r²SCAN run on Ti substituting for Ni at the Σ5 (310)[001] symmetric tilt grain boundary in fluorite NiSi2, most stable site, one solute atom per 0.92 nm² finished: shortest Ti-Si distance from the solute = 2.45 Å, shortest Ti-Ni distance from the solute = 2.74 Å, Bader charge of the Ti solute = 1.25 e, Voronoi volume of the Ti solute = 13.1 Å³